Crystal, Symmetry, Theory, Remark, Result
LaNi2GaAs, P4/nmm, r²SCAN, -, interband contribution to ε_2 at 3 eV 10; interband contribution to ε_2 at 5 eV 8.6
CsPdNpTe3, P21/m, r²SCAN+rVV10, -, avg. Bader charge (Cs) 0.77 e; avg. Bader charge (Pd) -0.21 e; avg. Bader charge (Np) 1.63 e; avg. Bader charge (Te) -0.73 e
Ba3GaI2, C2/m, r²SCAN+rVV10, -, distance between the nearest barium and gallium atoms 3.28 angstrom; distance between the nearest barium and iodine atoms 3.50 angstrom
RaFeIO6, P312, r²SCAN shifted to the HSE06 gap, -, lowest photon energy with direct absorption coefficient α_dir ≥ 1 μm⁻¹ 3.41 eV; calculated onset–gap separation (E_onset − E_gap) 0.17 eV; lowest photon energy with direct absorption coefficient α_dir ≥ 10 μm⁻¹ 5.00 eV; absorption coefficient at 589 nm from direct transitions 0.00 per μm; photovoltaic efficiency limit of a 0.5 μm film from direct optical transitions 1.2 %
Ba4Pd3Ge, Pmm2, r²SCAN, -, "lightness (L*) 71; CIELAB a* (+ red, − green) -1; CIELAB b* 2; chroma (C*_ab) 2"
MgHg2Se2S, Cmc21, r²SCAN+rVV10 shifted to the HSE06 gap, -, long-wavelength limit of the optical refractive index n_∞ 2.63; high-frequency relative permittivity 6.89; RI at 589 nm 2.82; long-wavelength Δn 0.024; birefringence value (Δn) at λ = 589 nm 0.072; lowest photon energy with direct absorption coefficient α_dir ≥ 1 μm⁻¹ 1.34 eV
TaRhCu2, I-4m2, r²SCAN, elastically unstable, ρ_calc 12.6 g/cm^3
RbNaInF5, C2/c, r²SCAN, -, 4p orbital population per Rb atom (occupied states) 6.0; occupied Rb 4p band center relative to the valence band maximum -6.49 eV; 5s orbital population per In atom (occupied states) 0.4; occupied In 5s band center relative to the valence band maximum -3.68 eV; 5p orbital population per In atom (occupied states) 0.5; occupied In 5p band center relative to the valence band maximum -1.98 eV
Ni2O(SO4), I41/amd, r²SCAN+U, -, distance to the convex hull 73 meV per atom; ρ_calc 4.36 g/cm^3
L21 TmAg2In, -, r²SCAN, -, 5d-projected local density of states at the Fermi level per eV per thulium atom 0.71; 4d-projected local density of states at the Fermi level per eV per silver atom 0.046; 5s-projected local density of states at the Fermi level per eV per indium atom 0.021; 5p-projected local density of states at the Fermi level per eV per indium atom 0.31
Zr4C3As, P63/mmc, r²SCAN, -, λ_dip (reflectance) 640 nm; R at the reflectance dip 39 %
Ni2CoSb, P4/mmm, r²SCAN, -, "plasma frequency ω_p 4.70 eV; v_F,rms 5.96 ×10⁵ m/s; figure of merit ρ_0λ 14.3 ×10⁻¹⁶ Ω m²; smallest principal plasma frequency 4.68 eV; ω_p,max 4.71 eV; electrical resistivity times electron mean free path (ρ·λ) for transport along the best axis 14.0 ×10⁻¹⁶ Ω m²"
ZrPt2Zn2, I4/mmm, r²SCAN, -, spectral width of the hyperbolic regime 0.00 eV; absorptive part ε_2 of the interband dielectric function averaged from 800 to 2500 nm 33
LiSrMoF6, P312, r²SCAN+U, -, Mo magnetic moment 1.75 μ_B; F magnetic moment 0.03 μ_B
Ag2AsS2, Pc, r²SCAN shifted to the HSE06 gap, -, long-wavelength limit of the optical refractive index n_∞ 2.85; high-frequency relative permittivity 8.13; RI at 589 nm 3.30; long-wavelength Δn 0.060; birefringence value (Δn) at λ = 589 nm 0.327; lowest photon energy with direct absorption coefficient α_dir ≥ 1 μm⁻¹ 1.78 eV
K2AsOF5, I4mm, r²SCAN, -, electric field gradient V_zz at K -1.85 ×10²¹ V/m²; K quadrupolar asymmetry parameter η_Q 0.06; magnitude of e²qQ/h at the K site 2.70 MHz; K NQR frequency ν_NQR (highest line) 1.35 MHz; electric field gradient V_zz at As -15.0 ×10²¹ V/m²; As quadrupolar asymmetry parameter η_Q 0.00